* amorphous In-Zn mixed oxide with a molar In-to-Zn ratio of 1:3, O atom (bonded to 1 In and 3 Zn at 1.90 to 2.16 Å), quenched sample no. 7, free of defects: HSE06 on r2SCAN geometries (remark: such values missed their lab check; a learned potential made the glass) ¹⁷O quadrupolar coupling constant C_Q 3.69 MHz
* amorphous In-Zn mixed oxide with a molar In-to-Zn ratio of 1:2, O atom (bonded to 1 In and 2 Zn; 2.64 Å from the defect) at an O vacancy with two H 4.3 Å away (charge 0; as two H on metals; the missing O was bonded to 4 In; the metals nearest to the vacant site are In at 2.2 Å, In at 2.7 Å, In at 2.7 Å, In at 2.9 Å and Zn at 3.0 Å): r2SCAN (remark: such values missed their lab check; a learned potential made the glass; includes a lasting rearrangement of the glass) ¹⁷O quadrupolar coupling constant C_Q 4.09 MHz, quadrupolar asymmetry 0.40
* In2O3 with an amorphous structure, O atom (bonded to 3 In at 2.06 to 2.10 Å), quenched sample no. 5, free of defects: HSE06 on r2SCAN geometries (remark: such values missed their lab check; a learned potential made the glass) ¹⁷O quadrupolar coupling constant C_Q 5.53 MHz
* Ga2O3 with an amorphous structure, O atom (bonded to 3 Ga; 2.79 Å from the defect) at an O vacancy holding one H (charge +1; as H on metal; the missing O was bonded to 3 Ga; nearest metals Ga at 1.9 Å, Ga at 1.9 Å, Ga at 2.2 Å, Ga at 3.2 Å and Ga at 3.4 Å): LAK on r2SCAN geometries (remark: such values missed their lab check; a learned potential made the glass) ¹⁷O quadrupolar coupling constant C_Q 5.63 MHz
* amorphous indium gallium zinc oxide with an atomic ratio of In:Ga:Zn = 3:1:1, O atom (of a hydroxyl; neighbours Zn at 2.10 Å (which has 5 O), In at 2.21 Å (4 O), In at 2.30 Å (6 O); H at 0.968 Å; 0.97 Å from the defect) at interstitial H (charge -1; as a hydroxyl; nearest metals Zn at 2.4 Å, Zn at 2.7 Å, In at 2.7 Å, In at 2.9 Å and In at 2.9 Å): r2SCAN (remark: such values missed their lab check; a learned potential made the glass; metals trap two of the electrons, and in HSE06 such forms are almost never as stable as charge +1; includes a lasting rearrangement of the glass) ¹⁷O quadrupolar coupling constant C_Q -6.29 MHz, quadrupolar asymmetry 0.27
* amorphous indium gallium zinc oxide with an atomic ratio of In:Ga:Zn = 10:1:1, O atom (bonded to 2 In and 1 Ga; 3.03 Å from the defect) at an O vacancy with one H 3.6 Å away (charge -1; as H on metal; the missing O was bonded to 3 In and 1 Zn; the metals nearest to the vacant site are In at 1.7 Å, In at 2.0 Å, In at 2.3 Å, In at 3.5 Å and In at 3.9 Å): HSE06 on r2SCAN geometries (remark: such values missed their lab check; a learned potential made the glass; it may ionize in a larger cell; metals trap two of the electrons, and in HSE06 such forms are almost never as stable as charge +1) ¹⁷O quadrupolar coupling constant C_Q 4.52 MHz
* amorphous Ga-Zn mixed oxide with a molar Ga-to-Zn ratio of 2:1, O atom (bonded to 3 Ga; 2.77 Å from the defect) at an O vacancy holding one H (charge +1; as H on metal; the missing O was bonded to 2 Ga and 1 Zn; nearest metals Zn at 1.9 Å, Ga at 2.0 Å, Ga at 2.5 Å, Ga at 3.1 Å and Ga at 3.2 Å): HSE06 on r2SCAN geometries (remark: such values missed their lab check; a learned potential made the glass) ¹⁷O quadrupolar coupling constant C_Q 6.86 MHz
* amorphous In-Zn mixed oxide with a molar In-to-Zn ratio of 5:1, O atom (bonded to 1 In and 2 Zn; 2.69 Å from the defect) at interstitial H (charge -1; as H on metal; nearest metals Zn at 1.7 Å, In at 2.2 Å, In at 2.4 Å, Zn at 3.1 Å and In at 3.1 Å): HSE06 on r2SCAN geometries (remark: such values missed their lab check; a learned potential made the glass; usually not the lowest form at this charge; includes a lasting rearrangement of the glass) ¹⁷O quadrupolar coupling constant C_Q 3.39 MHz
* amorphous In-Ga-Zn oxide (In:Ga:Zn = 2:1:3), O atom (bonded to 2 In, 1 Ga and 1 Zn at 1.90 to 2.20 Å), defect-free, quenched sample 5: r2SCAN (remark: such values missed their lab check; a learned potential made the glass) ¹⁷O quadrupolar coupling constant C_Q 2.76 MHz, quadrupolar asymmetry 0.21
* amorphous Ga-Zn mixed oxide with a molar Ga-to-Zn ratio of 1:1, O atom (bonded to 1 Ga and 3 Zn; to 1 Ga and 2 Zn without the defect; 3.81 Å from the defect) at an O vacancy with one H 4.0 Å away (charge -1; as H on metal; the missing O was bonded to 2 Ga and 2 Zn; the metals nearest to the vacant site are Ga at 1.3 Å, Zn at 1.8 Å, Zn at 2.1 Å, Zn at 3.2 Å and Zn at 3.4 Å): HSE06 on r2SCAN geometries (remark: such values missed their lab check; a learned potential made the glass; metals trap two of the electrons) ¹⁷O quadrupolar coupling constant C_Q 2.23 MHz
* amorphous In-Ga mixed oxide with a molar In-to-Ga ratio of 2:1, O atom (neighbours Ga at 1.96 Å (which has 5 O), In at 2.11 Å (5 O), In at 2.19 Å (5 O); 2.8 Å from the defect) at an O vacancy holding one H (charge +1; as H on metal; the missing O was bonded to 2 In and 1 Ga; nearest metals Ga at 1.9 Å, In at 2.1 Å, In at 2.4 Å, Ga at 3.0 Å and In at 3.1 Å): r2SCAN (remark: such values missed their lab check; a learned potential made the glass) ¹⁷O quadrupolar coupling constant C_Q 4.33 MHz, quadrupolar asymmetry 0.22
* amorphous indium gallium zinc oxide with an atomic ratio of In:Ga:Zn = 2:3:1, O atom (bonded to 3 In and 1 Ga at 1.86 to 2.32 Å), quenched sample no. 8, free of defects: HSE06 on r2SCAN geometries (remark: such values missed their lab check; a learned potential made the glass) ¹⁷O quadrupolar coupling constant C_Q 2.21 MHz
* amorphous InGaZnO4 cooled from the melt at 3 K/ps, O atom (bonded to 4 In; 2.65 Å from the defect) at an O vacancy with one H 3.6 Å away (charge -1; as H on metal; the missing O was bonded to 2 In and 1 Zn; the metals nearest to the vacant site are Zn at 1.4 Å, Ga at 1.5 Å, In at 2.4 Å, Zn at 2.9 Å and Zn at 3.5 Å): r2SCAN (remark: such values missed their lab check; a learned potential made the glass; metals trap two of the electrons, and in HSE06 such forms are almost never as stable as charge +1) ¹⁷O quadrupolar coupling constant C_Q -2.33 MHz, quadrupolar asymmetry 0.87
* amorphous In-Ga mixed oxide with a molar In-to-Ga ratio of 1:5, O atom (bonded to 1 In and 2 Ga at 1.97 to 2.10 Å), quenched sample no. 4, free of defects: HSE06 on r2SCAN geometries (remark: such values missed their lab check; a learned potential made the glass) ¹⁷O quadrupolar coupling constant C_Q 5.25 MHz
* amorphous In-Ga-Zn oxide (In:Ga:Zn = 1:2:1), O atom (bonded to 1 In, 1 Ga and 1 Zn; 3.27 Å from the defect) at an O vacancy (charge 0; the missing O was bonded to 2 In and 1 Ga; nearest metals Zn at 1.5 Å, Ga at 1.8 Å, In at 2.2 Å, In at 2.4 Å and In at 3.7 Å): HSE06 on r2SCAN geometries (remark: such values missed their lab check; a learned potential made the glass) ¹⁷O quadrupolar coupling constant C_Q 5.46 MHz
* amorphous In-Ga mixed oxide with a molar In-to-Ga ratio of 1:1, O atom (bonded to 1 In and 2 Ga at 1.83 to 2.31 Å), quenched sample no. 8, free of defects: HSE06 on r2SCAN geometries (remark: such values missed their lab check; a learned potential made the glass) ¹⁷O quadrupolar coupling constant C_Q 4.23 MHz
* amorphous Ga-Zn mixed oxide with a molar Ga-to-Zn ratio of 5:1, O atom (bonded to 3 Ga; 3.07 Å from the defect) at an O vacancy (charge 0; the missing O was bonded to 2 Ga and 1 Zn; nearest metals Ga at 1.6 Å, Ga at 1.7 Å, Zn at 2.6 Å, Ga at 3.0 Å and Ga at 3.3 Å): LAK on r2SCAN geometries (remark: such values missed their lab check; a learned potential made the glass) ¹⁷O quadrupolar coupling constant C_Q 4.24 MHz
* amorphous indium gallium zinc oxide with an atomic ratio of In:Ga:Zn = 5:1:6, O atom (bonded to 2 In and 1 Ga; 1.60 Å from the defect) at interstitial H (charge +1; as a hydroxyl; nearest metals Zn at 2.4 Å, Zn at 2.4 Å, In at 2.6 Å, Ga at 2.7 Å and In at 2.9 Å): LAK on r2SCAN geometries (remark: such values missed their lab check; a learned potential made the glass) ¹⁷O quadrupolar coupling constant C_Q 2.74 MHz
* amorphous indium gallium zinc oxide with an atomic ratio of In:Ga:Zn = 1:1:4, O atom (bonded to 4 Zn; 3.00 Å from the defect) at an O vacancy with one H 3.4 Å away (charge -1; as H on metal; the missing O was bonded to 1 Ga and 2 Zn; the metals nearest to the vacant site are Zn at 1.6 Å, Zn at 1.7 Å, Zn at 2.1 Å, Zn at 2.2 Å and Zn at 3.3 Å): LAK on r2SCAN geometries (remark: such values missed their lab check; a learned potential made the glass; it may ionize in a larger cell; metals trap two of the electrons, and in HSE06 such forms are almost never as stable as charge +1; includes a lasting rearrangement of the glass) ¹⁷O quadrupolar coupling constant C_Q -1.73 MHz
* amorphous In-Ga-Zn oxide (In:Ga:Zn = 5:1:3), O atom (bonded to 3 In and 1 Zn at 2.00 to 2.22 Å), defect-free, quenched sample 6: r2SCAN (remark: such values missed their lab check; a learned potential made the glass) ¹⁷O quadrupolar coupling constant C_Q 4.60 MHz, quadrupolar asymmetry 0.73
* amorphous In-Ga-Zn oxide (In:Ga:Zn = 2:1:2), O atom (bonded to 1 In, 1 Ga and 1 Zn; 3.33 Å from the defect) at interstitial H (charge -1; as H on metal; nearest metals Zn at 1.6 Å, Ga at 1.8 Å, In at 2.8 Å, In at 3.1 Å and In at 3.3 Å): r2SCAN (remark: such values missed their lab check; a learned potential made the glass; usually not the lowest form at this charge) ¹⁷O quadrupolar coupling constant C_Q 5.54 MHz, quadrupolar asymmetry 0.52
* amorphous In-Ga oxide (In:Ga = 1:2), O atom (bonded to 3 Ga; 2.41 Å from the defect) at an O vacancy holding two H (charge 0; as two H on metals; the missing O was bonded to 3 Ga; nearest metals Ga at 1.9 Å, Ga at 2.3 Å, Ga at 2.4 Å, Ga at 2.9 Å and Ga at 3.0 Å): r2SCAN (remark: such values missed their lab check; a learned potential made the glass) ¹⁷O quadrupolar coupling constant C_Q 5.88 MHz, quadrupolar asymmetry 0.42
* amorphous In-Ga mixed oxide with a molar In-to-Ga ratio of 3:1, O atom (bonded to 2 In and 1 Ga; 3.27 Å from the defect) at interstitial H (charge -1; as a hydroxyl; nearest metals Ga at 2.3 Å, In at 2.7 Å, In at 2.8 Å, In at 2.9 Å and In at 3.1 Å): r2SCAN (remark: such values missed their lab check; a learned potential made the glass; metals trap two of the electrons, and in HSE06 such forms are almost never as stable as charge +1; includes a lasting rearrangement of the glass) ¹⁷O quadrupolar coupling constant C_Q 6.08 MHz, quadrupolar asymmetry 0.40
* amorphous Ga-Zn mixed oxide with a molar Ga-to-Zn ratio of 1:5, O atom (bonded to 1 Ga and 3 Zn; 3.03 Å from the defect) at interstitial H (charge +1; as a hydroxyl; nearest metals Zn at 2.4 Å, Zn at 2.4 Å, Zn at 2.5 Å, Zn at 2.5 Å and Zn at 2.7 Å): r2SCAN (remark: such values missed their lab check; a learned potential made the glass; the sign means little, as η is near 1) ¹⁷O quadrupolar coupling constant C_Q -1.09 MHz, quadrupolar asymmetry 0.99